transition-state theory on HSE06-D3(BJ)//r2SCAN+rVV10 run on α-cristobalite SiO₂(101) surface with 4.9 Cl atoms per nm², reaction Cl* + BuSH → SBu* + HCl (BuSH = butanethiol), 1.63 nm² supercell, gas pressure 10 Pa (remark: r2SCAN+rVV10 missed its lab check on sticking probabilities) finished: log10 of the net turnover frequency in s⁻¹ at 150 °C, neglecting competing reactions = -13.5, log10 of the net turnover frequency in s⁻¹ at 250 °C, neglecting competing reactions = -11.1, log10 of the net turnover frequency in s⁻¹ at 350 °C, neglecting competing reactions = -9.5, log10 of the net turnover frequency in s⁻¹ at 450 °C, neglecting competing reactions = -8.3
r2SCAN+rVV10 run on layered hexagonal phase of GaN with a boron cation fraction of 8.33%, constrained to stay flat, zero stress, one Ga₄₄B₄N₄₈ special quasirandom structure (SQS) finished: V per cation = 22.00 Å^3, c/a = 1.537
DFT-HSE06 run on cuprite (Cu₂O), substitutional C on the O site (CO) finished: dNN(C–Cu) at q = -2 = 1.83 Å, displacement of C from the lattice site in charge state -2 = 0.02 Å
r2SCAN+rVV10 run on wz-AlN:Zn,V with 8.33% Zn and 4.17% V as percentages of all cation sites, no applied stress, one SQS realization with cell contents Al₄₂Zn₄V₂N₄₈, uniformly poled (one domain) finished: clamped-ion contribution to the piezoelectric constant e33 = -0.55 C/m2, internal-strain term of e33 = 1.96 C/m2, clamped-ion elastic stiffness C33 = 458 GPa
DFT-PBEsol run on layered hexagonal (held flat) AlN with Sc on 27.1% of the cation sites, clamped to the wurtzite phase's (0001) plane at 0% biaxial strain, one quasi-random Al35Sc13N48 cell (remark: not checked against measurements) finished: energy relative to the wz film = 231.1 meV per formula unit
harmonic transition-state theory on rev-vdW-DF2 run on CH₂NH(ads) → CH₂(ads) + NH(ads) on γ-TiAl(110) with Al termination (remark: this method missed its lab check on barriers) finished: log10 of the rate constant of the forward reaction in s⁻¹ at 200 °C = 7.2, log10 of the rate constant of the forward reaction in s⁻¹ at 300 °C = 8.2, log10 of the rate constant of the forward reaction in s⁻¹ at 400 °C = 9.0, log10 of the backward rate constant in site⁻¹ s⁻¹ at 300 °C and unit coverages = -5.0, log10 of the fraction of gas-phase collisions with the surface that lead to reaction at 300 °C = 0.0
HISS run on an O vacancy near the interface of amorphous SiO2 on amorphous InGaZnO4 (model 2), 1.8 Å into the amorphous SiO2 from interface 1, total charge 0, reaction: Si-Si + HF → Si-F + H-Si (remark: one path at one site in one model; may include a change elsewhere in the stack; not checked against measurements) finished: activation energy of the reverse reaction = 4.25 eV
r2SCAN+rVV10 run on AlN (wurtzite), Si content 6.25% of cation sites, compensating cation vacancies 2.08% of cation sites, (0001) growth plane, -2% biaxial strain, disorder represented by a single quasi-random Al₄₄Si₃N₄₈ supercell (remark: this method missed its lab check) finished: piezoelectric coupling coefficient kt^2 = 3.9 %
LAK on r2SCAN geometries run on a-InGaZnO (In:Ga:Zn = 1:1:2), H atom (neighbours Ga at 1.66 Å (which has 3 O), Zn at 1.70 Å (3 O); nearest O at 2.67 and 2.81 Å) at an O vacancy holding one H (charge 0; as H on metal; the missing O was bonded to 1 Ga and 2 Zn; nearest metals Ga at 1.8 Å, Zn at 2.1 Å, Zn at 2.7 Å, Zn at 2.8 Å and Zn at 3.7 Å) (remark: not checked against measurements; a learned potential made the glass; it may ionize in a larger cell; this form is never the stable one in HSE06) finished: Fermi contact term of the ¹H hyperfine interaction = 17.3 MHz, A_min(¹H) (hyperfine principal value of smallest magnitude) = 15.7 MHz, intermediate-magnitude principal value of the ¹H hyperfine tensor = 16.0 MHz, largest-magnitude principal value of the ¹H hyperfine tensor = 20.2 MHz
r2SCAN molecular dynamics run on GaAs (space group F-43m), As recoil, single 22.6 eV recoil along [-0.2 -1 -0.57] in a 144-atom cell at 0 K, 4-fold Ga coordination, launched 29° from the vector to a bonded neighbour, initial line of flight passing 1.2 Å from the Ga atom 2.1 Å ahead finished: PE at 679.65 fs, referenced to the perfect lattice = 11.26 eV, PE at 1012.28 fs, referenced to the perfect lattice = 9.19 eV
transition-state theory on optB88-vdW//r2SCAN+rVV10 run on bare (110) face of molybdenum, reaction Hf(OtBu)4 → Hf(OtBu)3* + OtBu* (Hf(OtBu)4 = tetrakis(tert-butoxo)hafnium), 1.54 nm² supercell, gas pressure 10 Pa (remark: r2SCAN+rVV10 missed its lab check on sticking probabilities) finished: kB T² d ln k/dT for the reaction from the adsorbed state at 250 °C = 0.40 eV, log10(k/s⁻¹) from the adsorbed state at 250 °C = 9.7, decadic logarithm of the reverse reaction rate constant, k in s⁻¹, at 250 °C = 2.7, log10 of the reactive sticking coefficient at 250 °C = 0.0
r2SCAN+rVV10 run on a proton bound to O at the 180° domain wall on (010) in polar orthorhombic (Pca21) Hf0.5Zr0.5O2, with the tetragonal pattern reversed and the polar layers in register, which is locally Pbca, cations ordered in planes that alternate along c, charge +1, defect at (0.25, 0.75, 0.25) of the non-polar parent's cell, 3-fold O site, one defect per 53 Å² of wall finished: distance from H to its nearest bonded neighbour at the lowest-energy domain-wall site = 0.97 Å, Bader charge of H at its most stable site at the domain wall = 0.57 e, distance from H to its nearest bonded neighbor in the preferred domain = 0.97 Å, Bader partial charge of the hydrogen atom in its preferred domain = 0.57 e
ωB97X-D3(BJ) run on protolysis reaction WCl₆(g) + CH₃CH(CH₃)OH(g) → W(CH₃CH(CH₃)O)Cl₅(g) + HCl(g) finished: W–Cl interatomic distance for the bond that reacts in the first reactant = 2.27 Å, W–Cl Mayer bond order in the first reactant (reacting bond) = 1.17, W partial charge in the first reactant (Hirshfeld scheme) = 0.57 e, R_H–O (reacting bond in reactant 2) = 0.96 Å, H–O Mayer bond order in the second reactant (reacting bond) = 0.98
RPBE on r2SCAN+rVV10 geometries run on a shorted capacitor of tetragonal (P4mm) BaTiO3 (001) between Fe(001) electrodes, 17 cation planes thick, ending in TiO2, bcc Fe strained to fit the film, abrupt single-domain model (remark: not checked against measurements; carriers spilled into the film in r2SCAN+rVV10, so barriers and fields reflect a pinned band edge, not the interface) finished: out-of-plane electric field in the film (negative when opposite to the polarization) = -0.9 MV/cm
LAK on r2SCAN geometries run on amorphous In-Ga oxide (In:Ga = 1:1), O atom (bonded to 1 In and 2 Ga; 2.78 Å from the defect) at interstitial H (charge -1; as H on metal; nearest metals Ga at 1.6 Å, In at 1.9 Å, Ga at 2.7 Å, In at 2.9 Å and Ga at 3.0 Å) (remark: such values missed their lab check; a learned potential made the glass; usually not the lowest form at this charge) finished: oxygen-17 quadrupolar coupling C_Q = 4.51 MHz
ωB97M-V without VV10//ωB97X-D3(BJ) run on gaseous Cu(NHMe), name: (methylamido)copper finished: permanent dipole moment = 2.88 D